Calculations on C<sub>2</sub>H<sub>5</sub>* dissociation into CH<sub>3</sub>* and CH<sub>2</sub>* on the IrAl(110) surface with non-spin-polarized r²SCAN+rVV10//rev-vdW-DF2 in VASP (remark: the same calculation in rev-vdW-DF2 missed its lab check; these minima needn't be the lowest) yield a forward activation energy from the local minimum immediately preceding the transition state of 1.503 eV and a reverse barrier height measured from the first local minimum past the saddle point of 1.100 eV. With non-spin-polarized r²SCAN+rVV10//rev-vdW-DF2, we obtain for the elementary step COH* + * → OH* + C* on Rh(111) (remark: the same calculation in rev-vdW-DF2 missed its lab check; these minima needn't be the lowest) a forward activation energy from the local minimum immediately preceding the transition state of 1.697 eV and a reverse barrier height measured from the first local minimum past the saddle point of 1.105 eV. Calculations on the elementary step CCHCHCC* + * → CCHCHC* + C* on Ru(0001) with non-spin-polarized r²SCAN+rVV10//rev-vdW-DF2 in VASP (remark: the same calculation in rev-vdW-DF2 missed its lab check; these minima needn't be the lowest) yield a forward activation energy from the local minimum immediately preceding the transition state of 0.868 eV and a reverse barrier height measured from the first local minimum past the saddle point of 1.574 eV. Calculations on the reaction CCHN* → CHC* + N* on NiAl(110) with non-spin-polarized r²SCAN+rVV10//rev-vdW-DF2 (remark: the same calculation in rev-vdW-DF2 missed its lab check; these minima needn't be the lowest) yield a forward activation energy from the local minimum immediately preceding the transition state of 1.311 eV and a reverse barrier height measured from the first local minimum past the saddle point of 1.105 eV. Calculations on the reaction CH3NH2* → CH3NH* + H* on Cu(111) with non-spin-polarized r²SCAN+rVV10//rev-vdW-DF2 in VASP (remark: the same calculation in rev-vdW-DF2 missed its lab check; these minima needn't be the lowest) yield a forward activation energy from the local minimum immediately preceding the transition state of 1.581 eV and a reverse barrier height measured from the first local minimum past the saddle point of 0.909 eV. Calculations on the AlCl3* → AlCl2* + Cl* step on an Al3Sc(111) slab with non-spin-polarized r²SCAN+rVV10//rev-vdW-DF2 (remark: the same calculation in rev-vdW-DF2 missed its lab check; these minima needn't be the lowest) yield a forward activation energy from the local minimum immediately preceding the transition state of 0.125 eV and a reverse barrier height measured from the first local minimum past the saddle point of 0.068 eV. With non-spin-polarized r²SCAN+rVV10//rev-vdW-DF2 in VASP, we obtain for the reaction Ta(CH3CH(CH2)CH3)F4* + H* → TaF4* + CH3CH(CH3)CH3* on Al3Ta(110) (remark: the same calculation in rev-vdW-DF2 missed its lab check; these minima needn't be the lowest) a forward activation energy from the local minimum immediately preceding the transition state of 0.754 eV and a reverse barrier height measured from the first local minimum past the saddle point of 0.974 eV. With non-spin-polarized r²SCAN+rVV10//rev-vdW-DF2, we obtain for the reaction SiHI2* → SiI2* + H* on CsCl-type RuSi(110) (remark: the same calculation in rev-vdW-DF2 missed its lab check; these minima needn't be the lowest) a forward activation energy from the local minimum immediately preceding the transition state of 0.522 eV and a reverse barrier height measured from the first local minimum past the saddle point of 0.229 eV. With non-spin-polarized r²SCAN+rVV10//rev-vdW-DF2, we obtain for the reaction SiOCH(CH2N(CH3)2)(CH3)* → dmap* + Si* on NiSi(111) (dmap: 1-dimethylamino-2-propoxide) (remark: the same calculation in rev-vdW-DF2 missed its lab check; these minima needn't be the lowest) a forward activation energy from the local minimum immediately preceding the transition state of 0.024 eV and a reverse barrier height measured from the first local minimum past the saddle point of 1.068 eV. Calculations on the reaction CH2CCH* → CH2C* + CH* on RhAl(110) with non-spin-polarized r²SCAN+rVV10//rev-vdW-DF2 (remark: the same calculation in rev-vdW-DF2 missed its lab check; these minima needn't be the lowest) yield a forward activation energy from the local minimum immediately preceding the transition state of 1.135 eV and a reverse barrier height measured from the first local minimum past the saddle point of 0.347 eV. With non-spin-polarized r²SCAN+rVV10//rev-vdW-DF2, we obtain for the reaction MoOF4* + BH2* → MoOF3* + BH2F* on Mo(110) (remark: the same calculation in rev-vdW-DF2 missed its lab check; these minima needn't be the lowest) a forward activation energy from the local minimum immediately preceding the transition state of 0.908 eV and a reverse barrier height measured from the first local minimum past the saddle point of 0.823 eV. Calculations on the cleavage of chain-like *C6 into *CCCC and *C2 on the (211) facet of Ir (chain-C6: a chain of bare carbon atoms) with non-spin-polarized r²SCAN+rVV10//rev-vdW-DF2 (remark: the same calculation in rev-vdW-DF2 missed its lab check; these minima needn't be the lowest) yield a forward activation energy from the local minimum immediately preceding the transition state of 0.489 eV and a reverse barrier height measured from the first local minimum past the saddle point of 1.460 eV. With non-spin-polarized r²SCAN+rVV10//rev-vdW-DF2 in VASP, we obtain for the reaction SiClI* → SiCl* + I* on MnP-type RhSi(011) (remark: the same calculation in rev-vdW-DF2 missed its lab check; these minima needn't be the lowest) a forward activation energy from the local minimum immediately preceding the transition state of 0.358 eV and a reverse barrier height measured from the first local minimum past the saddle point of 0.396 eV. With non-spin-polarized r²SCAN+rVV10//rev-vdW-DF2, we obtain for the reaction CH* → C* + H* on C54-TiSi2(131) (remark: the same calculation in rev-vdW-DF2 missed its lab check; these minima needn't be the lowest) a forward activation energy from the local minimum immediately preceding the transition state of 1.538 eV and a reverse barrier height measured from the first local minimum past the saddle point of 0.540 eV. With non-spin-polarized r²SCAN+rVV10//rev-vdW-DF2 in VASP, we obtain for the reaction cyclo[CH2CH2CH2CHCHCH]* → chd* + H* on RuAl(100) (chd: 1,3-cyclohexadiene) (remark: the same calculation in rev-vdW-DF2 missed its lab check; these minima needn't be the lowest) a forward activation energy from the local minimum immediately preceding the transition state of 1.065 eV and a reverse barrier height measured from the first local minimum past the saddle point of 1.134 eV. Calculations on the reaction OH* → H* + O* on NbSi2(10-12) with non-spin-polarized r²SCAN+rVV10//rev-vdW-DF2 (remark: the same calculation in rev-vdW-DF2 missed its lab check; these minima needn't be the lowest) yield a forward activation energy from the local minimum immediately preceding the transition state of 0.934 eV and a reverse barrier height measured from the first local minimum past the saddle point of 0.939 eV. Calculations on the reaction H2* + Cl* → HCl* + H* on Mo3Si(110) with non-spin-polarized r²SCAN+rVV10//rev-vdW-DF2 in VASP (remark: the same calculation in rev-vdW-DF2 missed its lab check; these minima needn't be the lowest) yield a forward activation energy from the local minimum immediately preceding the transition state of 1.041 eV and a reverse barrier height measured from the first local minimum past the saddle point of 0.060 eV. Calculations on CHCC(a) → CH(a) + C2(a) on the tungsten (110) surface with non-spin-polarized r²SCAN+rVV10//rev-vdW-DF2 in VASP (remark: the same calculation in rev-vdW-DF2 missed its lab check; these minima needn't be the lowest) yield a forward activation energy from the local minimum immediately preceding the transition state of 0.336 eV and a reverse barrier height measured from the first local minimum past the saddle point of 1.132 eV. With non-spin-polarized r²SCAN+rVV10//rev-vdW-DF2 in VASP, we obtain for the reaction AlH2(Cp)* → AlH2* + (Cp)* on Al3Ti(110) (remark: the same calculation in rev-vdW-DF2 missed its lab check; these minima needn't be the lowest) a forward activation energy from the local minimum immediately preceding the transition state of 0.881 eV and a reverse barrier height measured from the first local minimum past the saddle point of 0.274 eV. With non-spin-polarized r²SCAN+rVV10//rev-vdW-DF2, we obtain for the reaction CH<sub>2</sub>CNH* → CH<sub>2</sub>CN* + H* on TaSi<sub>2</sub>(10-12) (remark: the same calculation in rev-vdW-DF2 missed its lab check; these minima needn't be the lowest) a forward activation energy from the local minimum immediately preceding the transition state of 1.333 eV and a reverse barrier height measured from the first local minimum past the saddle point of 0.702 eV. Calculations on the reaction CCCHCCF* → CCCHCC* + F* on θ-CuAl2(001) with non-spin-polarized r²SCAN+rVV10//rev-vdW-DF2 (remark: the same calculation in rev-vdW-DF2 missed its lab check; these minima needn't be the lowest) yield a forward activation energy from the local minimum immediately preceding the transition state of 0.298 eV and a reverse barrier height measured from the first local minimum past the saddle point of 1.932 eV. Calculations on the reaction cyclo[CH(SiI)CHCHCHCH]* → cyclo[CH(Si)CHCHCHCH]* + I* on PtSi(011) with non-spin-polarized r²SCAN+rVV10//rev-vdW-DF2 (remark: the same calculation in rev-vdW-DF2 missed its lab check; these minima needn't be the lowest) yield a forward activation energy from the local minimum immediately preceding the transition state of 0.052 eV and a reverse barrier height measured from the first local minimum past the saddle point of 0.466 eV. With non-spin-polarized r²SCAN+rVV10//rev-vdW-DF2, we obtain for the reaction CH2CC* → CHCC* + H* on IrSi(011) (remark: the same calculation in rev-vdW-DF2 missed its lab check; these minima needn't be the lowest) a forward activation energy from the local minimum immediately preceding the transition state of 1.192 eV and a reverse barrier height measured from the first local minimum past the saddle point of 1.201 eV.